Calculated properties

Ga2Al2SbAs3 (space group P-4m2) by HSE06@PBE => computed band gap Eg 1.40 eV
ordered Ga0.5Al0.5N (space group No. 156) by MS2 => computed band gap Eg 2.68 eV
Sn2Bi2SeTe4 (space group Cm) by mBJ => computed band gap Eg 0.00 eV
HfTiNb2C2N2 (space group No. 156) by AM05 => computed band gap Eg 0.00 eV